Calculated properties

When the reaction O-H* + MoO2Cl2 → O-MoO2Cl* + HCl at a full inhibitor layer of (dimethylamino)trimethylsilane (bound by SiMe3(NMe2) + H* → SiC3H9* + C2H7N; 2.5 per nm²), less one molecule per cell, on OH-terminated α-cristobalite SiO₂(101) (single silanols, 4.9 OH/nm²) (in-plane cell area 1.63 nm², pressure of the gas 10 Pa) is calculated with transition-state theory on optB88-vdW//r2SCAN+rVV10 (remark: not checked against measurements; with estimated vibrations), the activation energy for reaction out of the adsorbed state from the Arrhenius equation at 400 °C is 0.82 eV, the log10 of the forward rate constant from the adsorbed state (s⁻¹) at 400 °C is 7.1, the log10 of the backward rate constant (s⁻¹) at 400 °C is 10.2 and the log10 of the reactive sticking coefficient at 400 °C is -5.0.
When the reaction C5H7O2* + H2 → Hacac + H* at a full inhibitor layer of acetylacetone (enol) (bound by Hacac + OH* → C5H7O2* + H2O; 3.1 per nm²) on amorphous Ta2O5 with 4.7 OH per nm² (1.27 nm² cell, gas at 10 Pa) is calculated with transition-state theory on ωB97M-V//r2SCAN+rVV10 (remark: r2SCAN+rVV10 missed its lab check on layers' densities and losses; one patch of a glass that a learned potential made; the slab has a lower form), the activation energy for reaction out of the adsorbed state from the Arrhenius equation at 250 °C is 1.30 eV, the log10 of the forward rate constant from the adsorbed state (s⁻¹) at 250 °C is -2.3, the log10 of the backward rate constant (s⁻¹) at 250 °C is 12.5, the Arrhenius activation energy for desorption of the gaseous product at 250 °C is 1.05 eV, the log10 k_des (k_des in s⁻¹) for the gaseous product at 250 °C is 9.0 and the log10 of the reactive sticking coefficient at 250 °C is -18.1.